SiSnTe3 in P-31m (under biaxial strain of +0.75% in the (0001) plane) was studied in rev-vdW-DF2, where its density of states within about 0.2 eV of the Fermi energy equals 0.433 states/eV per atom, its strain energy equals 0.639 meV/atom and its average in-plane normal stress (+ tensile, − compressive) equals 0.474 GPa.